trigonal HgGeS(11-20) in P3m1, trigonal (5.3 Å thick film) was studied in r2SCAN meta-GGA, where its E_vac − E_CBM equals 4.22 eV.
Within DFT-LDA, orthorhombic LaAuGaAl2(100) in Imm2, orthorhombic (8.6 Å thick film) (remark: doubtful: it includes the strain energy of another functional's geometry) is found to have a surface energy of 1.39 J/m2.
Within r2SCAN+SOC, a Ta dopant on a Nb site (TaNb) in tetragonal TiNbAl2 in P4/mmm, tetragonal (1-in-8 replacement) is found to have a ΔE_sub of 0.24 eV.
triclinic MnFe5Pt2Ni8 in P1, triclinic was studied in r2SCAN meta-GGA, where its density of electronic states g(E) within roughly 0.4 eV on either side of the Fermi level equals 0.639 states/eV per atom, its spin polarization near EF equals -52.38 %, its largest local spin magnetic moment μ_spin equals 3.660 μB and its E_mix (ref. Fe3PtNi4 and Mn3PtNi4, both C2/m) equals 7.282 meV atom⁻¹.